formula, space group, functional, modulus of rigidity [GPa], Young modulus [GPa]
KNa2GaS3, P21/c, DFT-r2SCAN, 15, 38
Sc6Pt5Ag, Immm, DFT-r2SCAN, 38, 104